Calculated properties

Task: estimate the r²SCAN result for BaAgNaSe2 in Cmme.
Answer: θD from the mean sound velocity 188.0 K

Task: estimate the r²SCAN result for Al5As4Bi in I-4.
Answer: θD from the mean sound velocity 347.6 K

Task: estimate the PBEsol result for HfAu5 in Cmmm.
Answer: θD from the mean sound velocity 177.2 K

Q: What does PBEsol give for LaHfPO6 in P312 (lattice fixed to that of LaHfSbO6)?
A: The θD from the mean sound velocity is 370.6 K.

Q: What does r²SCAN give for Sr4Al5Ga in Amm2?
A: The θD from the mean sound velocity is 307.9 K.

Task: estimate the HSE06 result for VMo5 in Cmmm.
Answer: θD from the mean sound velocity 498.9 K

Q: What does r²SCAN give for In2STe2 in Imm2?
A: The θD from the mean sound velocity is 159.0 K.

Q: What does r²SCAN give for Ta5Al in C2/m?
A: The θD from the mean sound velocity is 267.5 K.

Q: What does HSEsol+SOC give for ZrGaAl2 in P4/mmm?
A: The θD from the mean sound velocity is 446.4 K.

Task: estimate the HSE06 result for Pd2CuSn in P4/mmm.
Answer: θD from the mean sound velocity 279.5 K

Task: estimate the HSE06 result for CdAuF5 in P-1 (lattice fixed to that of CaAuF5).
Answer: θD from the mean sound velocity 176.9 K

Q: What does PBEsol give for Nb3W6Mo2 in C2/m?
A: The θD from the mean sound velocity is 378.9 K.

Task: estimate the HSE06 result for BaAgLiSe2 in Cmme.
Answer: θD from the mean sound velocity 210.5 K

Q: What does PBEsol give for Li2CdSiSe4 in I-42m?
A: The θD from the mean sound velocity is 218.5 K.

Q: What does r²SCAN give for uranium arsenide (UAs) in Pm-3m?
A: The θD from the mean sound velocity is 214.0 K.

Task: estimate the r²SCAN result for Rb2Sb2TeSe3 in P1.
Answer: θD from the mean sound velocity 112.8 K